Within r2SCAN, harmonic, LaIrGe3 (I4mm) is found to have a highest frequency in the r²SCAN phonon dispersion of 274 1/cm, a minimum r2SCAN phonon frequency at cell-doubling zone-boundary points (negative if imaginary) of 61 1/cm, a first phonon band gap edge ratio from r2SCAN (upper/lower, 1 when there is no gap) of 1.03, a square root of the one-axis MSD of germanium atoms at 0 K calculated with the r²SCAN functional of 0.041 angstrom, a Ge phonon band center from r2SCAN of 166 1/cm and a mean force constant of Ge (r2SCAN) of 133 N/m.